{"compound": "clean W(110)", "system": "inhibitor layer of ethanol (bound by EtOH → C2H5O* + ½ H2), 1.48 nm² cell", "method": "rev-vdW-DF2//r2SCAN+rVV10", "remark": "r2SCAN+rVV10 missed its lab check on layers' densities and losses", "reaction energy per newly adsorbed molecule as the surface density rises from 0 to 0.7 molecules/nm² [eV]": -1.68, "reaction energy per newly adsorbed molecule as the surface density rises from 0.7 to 1.3 molecules/nm² [eV]": -1.54, "reaction energy per newly adsorbed molecule as the surface density rises from 1.3 to 2.7 molecules/nm² [eV]": -1.56, "reaction energy per newly adsorbed molecule as the surface density rises from 2.7 to 3.4 molecules/nm² [eV]": -1.58, "reaction energy per newly adsorbed molecule as the surface density rises from 3.4 to 4.7 molecules/nm² [eV]": -1.36, "reaction energy per newly adsorbed molecule as the surface density rises from 4.7 to 5.4 molecules/nm² [eV]": -0.89}
{"compound": "clean monoclinic HfO₂(1̄11)", "system": "ordered monolayer of the sulfonic acid C12H26O3S (R-SO3H → RSO3* + H*, R = dodecyl, H* on a surface anion)", "method": "r2SCAN+rVV10 on rev-vdW-DF2 geometries", "remark": "not checked against measurements; a small difference, which magnifies errors", "ΔE per added molecule (2.29 → 4.58 molecules/nm², ΔE < 0 favorable) [eV]": -2.6}
{"compound": "clean Cu(111)", "system": "inhibitor layer of benzenethiol (bound by PhSH → C6H5S* + ½ H2), 1.48 nm² cell", "method": "rev-vdW-DF2//r2SCAN+rVV10", "remark": "r2SCAN+rVV10 missed its lab check on layers' densities and losses", "reaction energy per newly adsorbed molecule as the surface density rises from 4 to 4.7 molecules/nm² [eV]": -0.91}
{"compound": "clean Ru(0001)", "system": "ordered monolayer of the phosphonic acid C12H27O3P (R-PO(OH)2 → RPO3* + H2, R = dodecyl)", "method": "BEEF-vdW on rev-vdW-DF2 geometries", "remark": "not checked against measurements; a small difference, which magnifies errors", "ΔE per added molecule (3.17 → 3.97 molecules/nm², ΔE < 0 favorable) [eV]": -2.9, "ΔE per added molecule (3.97 → 4.54 molecules/nm², ΔE < 0 favorable) [eV]": -1.5}
{"compound": "clean Mo(110)", "system": "ordered monolayer of the carboxylic acid C13H26O2 (R-COOH → RCOO* + ½ H2, R = dodecyl)", "method": "optB88-vdW on rev-vdW-DF2 geometries", "remark": "not checked against measurements; a small difference, which magnifies errors; at one density or more, a carboxylate has bent over, and binds through its carbon too", "ΔE per added molecule (3.58 → 4.09 molecules/nm², ΔE < 0 favorable) [eV]": -3.3, "ΔE per added molecule (4.09 → 4.77 molecules/nm², ΔE < 0 favorable) [eV]": -3.7}
{"compound": "bare TiN(100) surface", "system": "inhibitor layer of isopropanol (bound by iPrOH → C3H7O* + ½ H2), 1.78 nm² cell", "method": "RPBE//r2SCAN+rVV10", "remark": "r2SCAN+rVV10 missed its lab check on layers' densities and losses; its electronic state is in doubt", "reaction energy per newly adsorbed molecule as the surface density rises from 0 to 0.6 molecules/nm² [eV]": -0.49, "reaction energy per newly adsorbed molecule as the surface density rises from 0.6 to 1.1 molecules/nm² [eV]": -0.63, "reaction energy per newly adsorbed molecule as the surface density rises from 1.1 to 1.7 molecules/nm² [eV]": -0.42, "reaction energy per newly adsorbed molecule as the surface density rises from 1.7 to 2.2 molecules/nm² [eV]": -0.45, "reaction energy per newly adsorbed molecule as the surface density rises from 2.2 to 2.8 molecules/nm² [eV]": -0.73, "reaction energy per newly adsorbed molecule as the surface density rises from 2.8 to 3.4 molecules/nm² [eV]": -0.30}
{"compound": "methylated amorphous SiO2 (a model of SiOCH), with 2.8 Si-CH3 and 1.4 OH per nm²", "system": "inhibitor layer of butyl(dimethylamino)dimethylsilane (bound by SiMe2(nBu)(NMe2) + H* → SiC6H15* + C2H7N), 1.45 nm² cell", "method": "ωB97M-V//r2SCAN+rVV10", "remark": "r2SCAN+rVV10 missed its lab check on layers' densities and losses; another form might fill its gaps; one patch of a glass that a learned potential made; the slab may have a lower form", "reaction energy per newly adsorbed molecule as the surface density rises from 0 to 0.7 molecules/nm² [eV]": -1.35, "reaction energy per newly adsorbed molecule as the surface density rises from 0.7 to 1.4 molecules/nm² [eV]": 0.04}
{"compound": "bare α-Al2O3(0001)", "system": "ordered monolayer of the sulfonic acid C12H26O3S (R-SO3H → RSO3* + H*, R = dodecyl, H* on a surface anion)", "method": "r2SCAN+rVV10 on rev-vdW-DF2 geometries", "remark": "not checked against measurements; a small difference, which magnifies errors", "ΔE per added molecule (2.56 → 3.41 molecules/nm², ΔE < 0 favorable) [eV]": -4.4, "ΔE per added molecule (3.41 → 5.11 molecules/nm², ΔE < 0 favorable) [eV]": -2.6}
{"compound": "bare GaN(101̄0) surface", "system": "ordered monolayer of the thiol C8H18S (R-SH → RS* + H*, R = octyl, H* on a surface anion)", "method": "optB88-vdW on rev-vdW-DF2 geometries", "remark": "not checked against measurements; a small difference, which magnifies errors", "ΔE per added molecule (2.43 → 3.04 molecules/nm², ΔE < 0 favorable) [eV]": -4.2, "ΔE per added molecule (3.04 → 4.06 molecules/nm², ΔE < 0 favorable) [eV]": -3.5}
{"compound": "non-crystalline Si₃N₄ with 4.3 surface NH₂ and 4.3 surface NH per square nanometer", "system": "inhibitor layer of isopropanol (bound by iPrOH → C3H7O* + H*, opening a bond of the surface), 1.16 nm² cell", "method": "ωB97M-V//r2SCAN+rVV10", "remark": "r2SCAN+rVV10 missed its lab check on layers' densities and losses; one patch of a glass that a learned potential made; sensitive to the site; the slab has a lower form; this layer may not form", "reaction energy per newly adsorbed molecule as the surface density rises from 0 to 0.9 molecules/nm² [eV]": -1.88}